When Al7N3Sb2As2 (P1) is calculated with r2SCAN, the hole mass (harmonic mean over directions) is 0.932 m_e and the median energy of the optical transitions is 4.326 eV.
When FrAg3S2 (P-3m1) is calculated with vdW-DF2 (remark: doubtful: it relaxed to a cell whose proportions differ from the given one's by over 8%), the hole mass (harmonic mean over directions) is 0.799 m_e, the shear modulus (Hill average) is 5.31 GPa, the Young's modulus (Hill average) is 13.78 GPa, the elastic constant C11 is 23.46 GPa and the elastic constant C12 is 10.15 GPa.